{"compound": "HfTi2O (100) surface", "space_group": "Cmmm", "system": "t_film = 6.9 Å", "method": "HSEsol+SOC", "theoretical band-gap energy [eV]": 0.00}
{"compound": "ErTiSi (100) surface", "space_group": "P4/nmm", "system": "t_film = 4.0 Å", "method": "DFT-PBEsol", "theoretical band-gap energy [eV]": 0.00}
{"compound": "Co3Pt5", "space_group": "P4/mmm", "system": "(110) surface, 9.5 Å film", "method": "HSEsol", "theoretical band-gap energy [eV]": 0.00}
{"compound": "CuZnBi", "space_group": "F-43m", "method": "r²SCAN+SOC", "theoretical band-gap energy [eV]": 0.00}
{"compound": "wurtzite HgTe", "method": "mBJ", "theoretical band-gap energy [eV]": 0.00, "measured": "HgTe (phase not stated): band gap = 0.0 eV (zero-gap material)"}
{"compound": "Cs2Y2S3Te", "space_group": "P3m1", "system": "(11-20) surface, 4.1 Å film", "method": "HISS+SOC", "theoretical band-gap energy [eV]": 3.44}
{"compound": "YRhPO", "space_group": "P4/nmm", "system": "(101) surface, 10.5 Å film", "method": "DFT-r2SCAN", "theoretical band-gap energy [eV]": 0.00}
{"compound": "Cd4ZnHgS6", "space_group": "Cm", "method": "DFT-HSE06", "theoretical band-gap energy [eV]": 1.71}
{"compound": "Ag2CuInS4", "space_group": "I-4", "method": "DFT-r2SCAN", "theoretical band-gap energy [eV]": 0.00}
{"compound": "MgAgInSe3", "space_group": "Cm", "method": "CAM-B3LYP", "theoretical band-gap energy [eV]": 3.79}
{"compound": "CaRu2C2 (100) surface", "space_group": "I4/mmm", "system": "t_film = 5.7 Å", "method": "DFT-HSE06", "theoretical band-gap energy [eV]": 0.00}
{"compound": "TiNb2 (001) surface", "space_group": "I4/mmm", "system": "t_film = 9.6 Å", "method": "r²SCAN+SOC", "theoretical band-gap energy [eV]": 0.00}
{"compound": "Fe3AlGe (10-11) surface", "space_group": "R-3m", "system": "t_film = 8.4 Å", "method": "DFT-HSE06", "theoretical band-gap energy [eV]": 0.00}
{"compound": "SrBe2N2 (100) surface", "space_group": "I4/mcm", "system": "t_film = 5.6 Å", "method": "HSE12", "theoretical band-gap energy [eV]": 2.61}
{"compound": "La3AuGa2 (110) surface", "space_group": "P4/mmm", "system": "t_film = 10.6 Å", "method": "DFT-r2SCAN", "theoretical band-gap energy [eV]": 0.00}
{"compound": "Sr2Ag2NiO2Se2 (100) surface", "space_group": "I4/mmm", "system": "t_film = 5.9 Å", "method": "DFT-HSE06", "remark": "doubtful", "theoretical band-gap energy [eV]": 0.43}